* tantalum nitride (TaN) [P-3m1], neutral missing nitrogen atom, 36-atom host supercell, N-rich regime: PET-OMAD-S (machine-learned potential) energy of formation 3.0 eV
* Hf2Nb3WN6 [P3m1]: r²SCAN (remark: doubtful: the average over energy may be far from the value at the Fermi level itself, and can even change the other way) density of states N(E) averaged over approximately EF ± 0.4 eV 0.306 states/eV per atom